DFT results

According to PBEsol on HSE06 geometries, a defect pair of Mg at the Al position and Be at the Al position (Mg_Al–Be_Al) in w-aluminum nitride (charge 0, spin 1, about C1 symmetry) has a sum of Al atomic spin populations of 0.05 electrons, a sum of Be atomic spin populations of 0.01 electrons, a sum of Mg atomic spin populations of 0.03 electrons and a sum of N atomic spin populations of 1.92 electrons.
According to HSE06, a Pt interstitial defect (Pt_i) in sapphire (alumina) (charge -1, spin 1/2, about C1 symmetry) (remark: this charge is never the stable one) has a sum of Al atomic spin populations of 0.21 electrons, a sum of O atomic spin populations of 0.57 electrons and a sum of Pt atomic spin populations of 0.22 electrons.